formula & symmetry & measured & method & result \\
\hline
monoclinic Ta$_{7}$Se$_{2}$S & Cm & - & r²SCAN+rVV10 & density 13.36 g/cm³; energy above competing phases 48 meV/atom; cohesive energy 7.19 eV/atom; states at Fermi level 0.46 per eV per atom \\
orthorhombic SO$_{2}$ & Aea2 & SO2 (phase not stated): density 1.928 g/cm³ (82 K) & r²SCAN+rVV10 & density 2.09 g/cm³; energy above competing phases -32 meV/atom; cohesive energy 3.99 eV/atom \\
monoclinic Al$_{5}$SbSi$_{2}$Te$_{4}$ & C2/m & - & r²SCAN+D4 & density 3.90 g/cm³; energy above competing phases 48 meV/atom \\
Zr2O2SeS & P4mm & - & r²SCAN+rVV10 & density 6.30 g/cm³; energy above competing phases 23 meV/atom; cohesive energy 6.65 eV/atom \\
ScZr5O6 & P-6 & - & DFT (r2SCAN) & density 6.50 g/cm³; cohesive energy 7.06 eV/atom; states at Fermi level 0.312 per eV per atom \\
orthorhombic ThRu$_{2}$P$_{2}$ & Pnma & - & DFT (r2SCAN) & density 9.35 g/cm³; energy above competing phases 92 meV/atom; cohesive energy 6.11 eV/atom; states at Fermi level 0.50 per eV per atom \\
orthorhombic SrCaSi & Pnma & - & r²SCAN+rVV10 & density 2.88 g/cm³; energy above competing phases -20 meV/atom; cohesive energy 3.55 eV/atom \\
tetragonal AgMgZnAlTe$_{4}$ & I$\bar{4}$ & - & r²SCAN+rVV10 & density 5.01 g/cm³; energy above competing phases 10 meV/atom; cohesive energy 3.13 eV/atom \\
rhombohedral Ca$_{2}$Cd$_{2}$As$_{2}$Se & R$\bar{3}$m & - & r²SCAN+rVV10 & density 5.17 g/cm³; energy above competing phases 10 meV/atom; cohesive energy 3.46 eV/atom \\
orthorhombic Nb$_{2}$AuC & Cmcm & - & DFT (r2SCAN) & density 11.17 g/cm³; energy above competing phases -42 meV/atom; cohesive energy 6.49 eV/atom; states at Fermi level 0.49 per eV per atom \\
orthorhombic Zr$_{7}$N$_{9}$ & Immm & - & DFT (r2SCAN) & density 6.00 g/cm³; energy above competing phases 96 meV/atom; cohesive energy 6.91 eV/atom; states at Fermi level 0.08 per eV per atom \\
BeB2O4 & I-42d & - & DFT (r2SCAN) & density 3.42 g/cm³; energy above competing phases 124 meV/atom; cohesive energy 6.47 eV/atom \\
CaAs2O6 & P-31m & - & r²SCAN+rVV10 & density 4.64 g/cm³; energy above competing phases -84 meV/atom; cohesive energy 4.83 eV/atom \\
orthorhombic FeNiSi & Pnma & - & DFT (r2SCAN) & density 7.10 g/cm³; energy above competing phases 113 meV/atom; cohesive energy 4.94 eV/atom; states at Fermi level 0.49 per eV per atom \\
cubic Ba$_{2}$InNbO$_{6}$ & Fm$\bar{3}$m & - & DFT (r2SCAN) & density 6.70 g/cm³; energy above competing phases -61 meV/atom; cohesive energy 5.90 eV/atom \\
orthorhombic CaCdHf$_{2}$O$_{6}$ & Pmc2$_{1}$ & - & DFT (r2SCAN) & density 8.01 g/cm³; energy above competing phases 5 meV/atom; cohesive energy 6.51 eV/atom \\
TeO3 & Im-3 & TeO3 (R-3c): density 5.08 g/cm³ (288 to 298 K) & DFT (r2SCAN) & density 6.06 g/cm³; energy above competing phases 41 meV/atom; cohesive energy 3.59 eV/atom \\
monoclinic Li$_{2}$IrGa$_{6}$As$_{7}$ & C2 & - & r²SCAN+rVV10 & density 5.82 g/cm³; energy above competing phases 197 meV/atom; cohesive energy 3.48 eV/atom; states at Fermi level 0.32 per eV per atom \\
orthorhombic Cr$_{5}$B$_{6}$ & Cmmm & - & DFT (r2SCAN) & density 6.04 g/cm³; energy above competing phases 13 meV/atom; cohesive energy 5.35 eV/atom; states at Fermi level 0.48 per eV per atom \\
rhombohedral NpB$_{6}$O$_{12}$ & R$\bar{3}$ & - & DFT (r2SCAN) & density 3.81 g/cm³; energy above competing phases 78 meV/atom; cohesive energy 6.54 eV/atom \\
orthorhombic Y$_{2}$NiS & Cmcm & - & DFT (r2SCAN) & density 5.34 g/cm³; energy above competing phases 9 meV/atom; cohesive energy 5.28 eV/atom; states at Fermi level 0.66 per eV per atom \\
Lu6Y4Te15 & C2/m & - & r²SCAN+D4 & density 6.51 g/cm³ \\
hexagonal BaAl$_{2}$O$_{4}$ & P6$_{3}$/mcm & BaAl2O4 (P63): density 3.99 g/cm³ & DFT (r2SCAN) & density 4.18 g/cm³; energy above competing phases 10 meV/atom; cohesive energy 6.26 eV/atom \\
monoclinic CdP$_{2}$H & P2$_{1}$/c & - & DFT (r2SCAN) & density 3.76 g/cm³; energy above competing phases 43 meV/atom; cohesive energy 2.65 eV/atom \\
tetragonal Sc$_{2}$TiAl$_{6}$ & I4$_{1}$/amd & - & DFT (r2SCAN) & density 3.21 g/cm³; energy above competing phases 43 meV/atom; cohesive energy 4.28 eV/atom; states at Fermi level 0.42 per eV per atom \\
CdIn3GeN5 & P2221 & - & DFT (r2SCAN) & density 6.84 g/cm³; energy above competing phases 24 meV/atom; cohesive energy 3.69 eV/atom \\
orthorhombic Sc$_{2}$Os & Pnma & - & DFT (r2SCAN) & density 7.94 g/cm³; energy above competing phases 93 meV/atom; cohesive energy 5.74 eV/atom; states at Fermi level 0.37 per eV per atom \\
monoclinic ScSbO$_{4}$ & P2/c & - & r²SCAN+rVV10 & density 5.51 g/cm³; cohesive energy 5.66 eV/atom \\
Ga3Al2O6(AsO4) & C2/m & - & r²SCAN+rVV10 & density 4.82 g/cm³; energy above competing phases 40 meV/atom; cohesive energy 5.34 eV/atom \\
monoclinic Ba$_{16}$OsW$_{7}$O$_{40}$ & Cm & - & DFT (r2SCAN) & density 7.31 g/cm³; energy above competing phases 0 meV/atom; cohesive energy 6.15 eV/atom \\
Tl2MoO6 & Aea2 & - & DFT (r2SCAN) & density 8.26 g/cm³; energy above competing phases 40 meV/atom; cohesive energy 4.31 eV/atom \\
KBa3SrSiS4 & I-4 & - & DFT (r2SCAN) & density 3.50 g/cm³; cohesive energy 4.42 eV/atom \\